{"compound": "NbPtCu (112̄0)", "space_group": "P6̄m2", "system": "d_slab = 4.3 Å", "method": "r2SCAN meta-GGA", "work function φ [eV]": 4.8}
{"compound": "ordered Hg₀.₆Zn₀.₄Se₀.₂Te₀.₈", "space_group": "Imm2", "system": "neutral vacancy on the mercury sublattice (site 2 of 3), relative to the pure elements, supercell of 30 atoms", "method": "r2SCAN meta-GGA", "formation energy [eV]": 1.7}